Computed values

Ru2CuAl (P4/mmm); DFT-r2SCAN; elastic tensor component C33: 313.8 GPa; elastic tensor component C44: 169.4 GPa; ν_H: 0.292; polycrystalline longitudinal sound velocity: 6.370 km s⁻¹; v_t (polycrystal): 3.453 km s⁻¹; elastic Debye temperature θ_D: 489.1 K
rhombohedral COSe (R3m), on the lattice of COS; HSE06+D3(BJ); elastic tensor component C33: 50.56 GPa; elastic tensor component C44: 3.25 GPa; ν_H: 0.273
monoclinic As2Te3 (C2/m); rev-vdW-DF2 (remark: doubtful: it relaxed to a cell whose proportions differ from the given one's by over 8%); elastic tensor component C33: 45.19 GPa; elastic tensor component C44: 13.48 GPa; ν_H: 0.267
TaWSSe3 (P-3m1); HSE06+D3(BJ); elastic tensor component C33: 93.23 GPa; elastic tensor component C44: 20.54 GPa; ν_H: 0.239